| formula | symmetry | functional | result |
|---|---|---|---|
| CePa8 | #139 | r2SCAN | density of states at the Fermi level with spin-orbit coupling 1.68 per eV per atom |
| Hf2Co17 | #166 | r2SCAN | density of states at the Fermi level with spin-orbit coupling 0.70 per eV per atom; atomization energy per atom with SOC 4.84 eV/atom |
| Mg3ZnBi | #11 | r2SCAN | density of states at the Fermi level with spin-orbit coupling 0.27 per eV per atom |
| Ti3Ru2Ir | #123 | r2SCAN | density of states at the Fermi level with spin-orbit coupling 0.51 per eV per atom; atomization energy per atom with SOC 6.28 eV/atom |
| MgPd6Au2 | C2/m | r2SCAN | density of states at the Fermi level with spin-orbit coupling 0.85 per eV per atom |
| NbVW2 | Immm | r2SCAN | density of states at the Fermi level with spin-orbit coupling 0.80 per eV per atom; atomization energy per atom with SOC 6.57 eV/atom |
| SrAg2Au3 | #63 | r2SCAN | density of states at the Fermi level with spin-orbit coupling 0.34 per eV per atom |
| Ce2NbReN6 | #14 | r2SCAN | density of states at the Fermi level with spin-orbit coupling 0.56 per eV per atom |